Computed values

Formula	Space group	System	Theory	CBO vs Si (HSE06, most stable facet) [eV]	Hole barrier height from Si (HSE06, most stable facet) [eV]	Lower of the electron and hole barrier heights from silicon calculated with HSE06 [eV]
BeGa2I4	P21	(10-1) surface, against: Si	band alignment (HSE06, as a correction to r2SCAN+rVV10)	1.56	0.27	0.27